First-principles data

According to RPBE on r2SCAN geometries, Pt hopping between interstitial positions in TaN (tantalum nitride) in P$\bar{6}$m2, hexagonal (remark: not checked against measurements) has an energy of the true interstitial above the lowest form, where it takes a host atom's site of 1.33 eV.